First-principles data

We ran r²SCAN+rVV10 on NaTlAl2Cl8 (R-3, rhombohedral) and found that its modulus of elasticity in shear is 8.6 GPa, its Young's modulus is 22.3 GPa, its Poisson ratio is 0.29, its crystallographic density Dx is 3.02 g/cm^3, its inverse volume compressibility is 17.9 GPa and its universal anisotropy index A^U is 0.14.

We ran r²SCAN+rVV10 on NaTl5Cl6 (C2/m, monoclinic) and found that its formation energy per atom is -1.33 eV atom⁻¹.

We ran r²SCAN+rVV10 on TlPdScCl6 (P312) and found that its electron effective mass is 8.00 m_e.

When BaAg2Sn2 (I4/mmm, tetragonal) is calculated with r2SCAN, the imaginary part of the interband dielectric function at 0.5 eV is 30, the imaginary part of the interband dielectric function at 0.75 eV is 35, the imaginary part of the interband dielectric function at 1 eV is 26, the imaginary part of the interband dielectric function at 1.25 eV is 15, the imaginary part of the interband dielectric function at 1.5 eV is 11 and the imaginary part of the interband dielectric function at 2 eV is 9.4.